{"compound": "tetrairon mononitride", "space_group": "P-43m, no. 215", "method": "GGA-PBEsol", "net magnetic moment μ [Bohr magnetons per atom]": 1.7, "experimental value": "Fe4N (Pm-3m): saturation moment per atom = 1.78 μB (0 K, absolute saturation)"}
{"compound": "rhombohedral BFO", "system": "(0001) biaxial strain, ε = -1.5%", "method": "PBE+U", "net magnetic moment μ [Bohr magnetons per atom]": 0.0, "experimental value": "BiFeO3 (perovskite): saturation moment per atom = 0.01 μB (in a saturating field, 5 K, weak ferromagnetism of canted antiferromagnet, epitaxial film, SQUID magnetometry)"}
{"compound": "Sc2InAl3Cu3O12", "space_group": "Cm", "method": "GGA-PBEsol", "net magnetic moment μ [Bohr magnetons per atom]": 0.1}
{"compound": "Ti3V3GeSi2", "space_group": "P-62m, no. 189", "method": "GGA-PBE", "net magnetic moment μ [Bohr magnetons per atom]": 0.2}
{"compound": "VReS2Te2", "space_group": "P-6m2, no. 187", "system": "at the lattice parameters of NbReS2Te2", "method": "GGA-PBEsol", "net magnetic moment μ [Bohr magnetons per atom]": 0.1}
{"compound": "RbYCr2O6", "space_group": "P4/mmm", "system": "-2.4% uniaxial strain along [100]", "method": "RPBE", "net magnetic moment μ [Bohr magnetons per atom]": 0.4}
{"compound": "ZrReCo", "space_group": "Amm2, no. 38", "method": "GGA-PBE", "net magnetic moment μ [Bohr magnetons per atom]": 0.0}
{"compound": "Ba2FeTaO6", "space_group": "P4/mmm", "system": "at 9 GPa", "method": "GGA-PBEsol", "net magnetic moment μ [Bohr magnetons per atom]": 0.3}
{"compound": "MnCoPt3Fe3", "space_group": "P-4m2, no. 115", "method": "WC", "net magnetic moment μ [Bohr magnetons per atom]": 1.9}
{"compound": "Zr9Cr4Si", "space_group": "P63/mmc", "method": "GGA-PBE", "net magnetic moment μ [Bohr magnetons per atom]": 0.0}
{"compound": "SiVN2F2", "space_group": "Pm, no. 6", "method": "HSE03", "net magnetic moment μ [Bohr magnetons per atom]": 0.2}
{"compound": "Mn4Se3Te", "system": "2D sheet, uniaxially strained by +1.5% along a shortest lattice vector, transverse dimensions unchanged", "method": "WC", "net magnetic moment μ [Bohr magnetons per atom]": 0.7}
{"compound": "V3Mn3Pb2", "space_group": "Pm", "system": "on the lattice of V3Mn3Sn2", "method": "revPBE", "remark": "doubtful", "net magnetic moment μ [Bohr magnetons per atom]": 0.5}
{"compound": "IrCo", "space_group": "R-3m, no. 166", "system": "under uniaxial strain of +0.8% in the [11-20] direction", "method": "GGA-PBE", "remark": "not the ground state", "net magnetic moment μ [Bohr magnetons per atom]": 0.8}
{"compound": "MnFeGe4", "space_group": "I422, no. 97", "system": "(100) biaxial strain, ε = -2%", "method": "GGA-PBE", "net magnetic moment μ [Bohr magnetons per atom]": 0.4}
{"compound": "HfVSe4", "system": "sheet, on the lattice of HfVS4", "method": "GGA-PBE", "net magnetic moment μ [Bohr magnetons per atom]": 0.2}